DFT results

According to r²SCAN+rVV10, a free-standing (001) slab of monoclinic (P21/c) ZrO2 with 6 cation layers (2×1 cell, bare, doped with 2 Sc for Zr and 1 O vacancy per 54 Å² cell, dopants in the outermost cation layer) (remark: this method missed its lab check; the doped film is only metastable with the dopants in the middle; includes a rearrangement of a face with the dopants in the middle) has a Sc segregation energy relative to the central layer of the film, negative for favorable segregation of -0.718 eV per Sc.
At the r²SCAN on r²SCAN+rVV10 geometries level, an isolated AlN(10-10) slab of 6 cation planes built from the P6_3mc wurtzite phase (3×2 cell, bare, doped with 1 Sc for Al per 92 Å² cell, dopants in the second cation layer) (remark: the same calculation in r2SCAN+rVV10 missed its lab check) shows a Sc segregation energy relative to the central layer of the film, negative for favorable segregation of -0.143 eV per Sc.
According to r²SCAN+rVV10, a free-standing (100) slab of polar orthorhombic (Pca21) HfO2 with 6 cation layers (polar axis c, 1×2 cell, bare, doped with 2 Sc for Hf and 1 O vacancy per 51 Å² cell, dopants in the second cation layer) (remark: this method missed its lab check; the doped film is only metastable with the dopants in the middle; includes a rearrangement of a face with the dopants in the middle) has a Sc segregation energy relative to the central layer of the film, negative for favorable segregation of -0.154 eV per Sc.